We ran PBE on trigonal Be1 Cd3 S3 Se1 (#156) and found that its average volume per atom is 24 Å³/atom.

When monoclinic H1 Na1 O4 Se1 (#14) is calculated with PBE, the formation energy per atom is -1.1 eV/atom. Experimentally, H1 Na1 O4 Se1 (phase not stated) has a formation enthalpy of -821.4 kJ/mol (298 K).

We ran r2SCAN+rVV10 on TiAsCl (P3m1) (+2% biaxial strain in the (0001) plane) and found that its average volume per atom is 22 Å³/atom.

When hexagonal calcium silver germanide CaAgGe (#189) is calculated with LAK, the calculated band-gap energy is 0.0 eV.

We ran rVV10 on trigonal lead titanium telluride Pb2Ti2Te5 (#164) and found that its formation energy per atom is -0.4 eV/atom.

We ran PBE on HfMoO5 (Pmn21) (+1.2% uniaxial strain along [010]) and found that its longest Mo–neighbour distance in the first coordination sphere is 1.772 Å and its mean lateral strain ε_lat is -0.204 %.

We ran PBEsol on tetragonal strontium gold manganese arsenide SrAuMnAs2 (#119) and found that its net magnetization is 0.8 μB per atom.

We ran PBEsol on Co9Ag2Cu (Pm) and found that its shortest Cu–neighbor distance in the first coordination shell is 2.426 Å and its longest Cu–neighbour distance in the first coordination sphere is 2.825 Å.

When hexagonal Mo1 Nb1 Se2 Te2 (#187) ((0001)-plane biaxial strain: +1%) is calculated with rev-vdW-DF2, the cell length a is 3.529 Å, the unit cell dimension c is 13.18 Å, the volumetric mass density is 7.030 g/cm3, the avg. NN distance rNN is 2.676 Å, the shortest Mo–neighbor distance in the first coordination shell is 2.729 Å and the longest Mo–neighbour distance in the first coordination sphere is 2.729 Å.

When BaSrZr2O6 (Fm-3m) (on the lattice of BaSrTi2O6) is calculated with MACE-MPA-0 (machine-learned potential), the isotropic aggregate VP is 8.597 km/s, the polycrystalline shear wave velocity is 4.507 km/s and the ΘD (elastic) is 643.3 K.

We ran PBE on zinc-blende AlP (F-43m) and found that its mean high-frequency relative permittivity is 8.130, its polarization-averaged long-wavelength refractive index is 2.851 and its extraordinary minus ordinary refractive index is 0.000. Experiment gives AlP (F-43m) an electronic permittivity of 7.5 (sphalerite, derived from refractive index measurements) and a refractive index of 3 (zincblende, 298 K).

When rhombohedral ordered HgSe0.5Te0.5 (#160) is calculated with AM05, the average volume per atom is 33 Å³/atom.

When monoclinic Ru-Co compound RuCo5 (#12) ((100)-plane biaxial strain: -3%) is calculated with r2SCAN, the net magnetization is 1.6 μB per atom.

When tetragonal Ag-Zn-Al compound Ag6ZnAl (#123) is calculated with PET-OMAD-S (machine-learned potential), the formation energy per atom is -0.1 eV/atom.

When SnHfS4 (P-3m1) is calculated with HSEsol, the calculated direct gap Eg,dir is 2.372 eV.

When rhombohedral Ag1 P1 S2 (#148) is calculated with PBEsol, the average volume per atom is 20 Å³/atom.

We ran r2SCAN on a nanosheet of vanadium tin selenide VSnSe4 (ε_biax = +1.6% in plane) and found that its E_vac − EF is 5.8 eV.

We ran PBE on BaO2 (I4/mmm) (on the lattice of SrO2) and found that its G_VRH is 45.16 GPa, its Young's modulus (Voigt–Reuss–Hill average) is 122.2 GPa, its elastic stiffness coefficient c11 is 252.6 GPa, its elastic stiffness coefficient c12 is 200.1 GPa, its elastic stiffness coefficient c13 is 51.18 GPa and its elastic stiffness coefficient c44 is 18.13 GPa.

We ran PBE on rhombohedral bismuth ruthenium oxide BiRuO3 (#161) ((0001)-plane biaxial strain: +1.5%) and found that its density of electronic states g(E) within roughly 0.2 eV on either side of the Fermi level is 0.683 states/eV per atom, its strain energy per atom is 5.399 meV/atom and its half-trace of the in-plane stress tensor (compression negative) is 4.822 GPa.

When stannite Ag2ZnSnS4 is calculated with r2SCAN, the average volume per atom is 23 Å³/atom.

When orthorhombic As1 B2 In1 Sb2 (#44) is calculated with PBEsol, the average volume per atom is 21 Å³/atom.

We ran PBE on monoclinic C2 N2 Nb3 Ta1 (#6) and found that its density of electronic states g(E) within roughly 0.2 eV on either side of the Fermi level is 0.521 states/eV per atom.

We ran MACE-MPA-0+D3(BJ) (machine-learned potential) on tetragonal O2 Pb1 Se1 Ti1 (#123) and found that its G_VRH is 54.75 GPa, its Young's modulus (Voigt–Reuss–Hill average) is 140.6 GPa, its elastic stiffness coefficient c11 is 240.9 GPa, its elastic stiffness coefficient c12 is 118.4 GPa, its elastic stiffness coefficient c13 is 30.12 GPa and its elastic stiffness coefficient c33 is 176.3 GPa.

We ran PBEsol on monoclinic ordered ZnTe0.75S0.25 (#9) (ordered, space group P1, 42% unlike pairs) and found that its formation energy per atom is -0.5 eV/atom.

When tetragonal ordered Al0.5In0.5P (#123) is calculated with SevenNet-l3i5 (machine-learned potential), the average volume per atom is 19 Å³/atom.

When cubic ZnTe ((111)-plane biaxial strain: +2%) is calculated with bond-order (force field), the strain energy per atom is 6.230 meV/atom and the half-trace of the in-plane stress tensor (compression negative) is 1.734 GPa.

When Ge3BrI5 (P3m1) is calculated with rVV10, the incompressibility is 20 GPa.

When trigonal hafnium niobium carbide Hf3Nb3C4 (#156) (at a pressure of 7.5 GPa) is calculated with PBEsol, the density of electronic states g(E) within roughly 0.2 eV on either side of the Fermi level is 0.479 states/eV per atom.

We ran PBE+D3(BJ) on trigonal ordered HfS1.75Se0.25 (#156) ((0001)-plane biaxial strain: -0.75%) and found that its average electron effective mass is 0.48 m_e.

We ran MACE-MPA-0 (machine-learned potential) on trigonal manganese zinc mercury antimonide Mn2ZnHgSb4 (#164) (remark: not the ground state) and found that its incompressibility is 41 GPa.

We ran PBEsol on orthorhombic hafnium tin oxide HfSn3O8 (#65) (at the lattice parameters of HfTi3O8) and found that its calculated band-gap energy is 3.2 eV.

When trigonal iron zinc telluride FeZn5Te6 (#156) is calculated with PBE, the net magnetization is 0.3 μB per atom.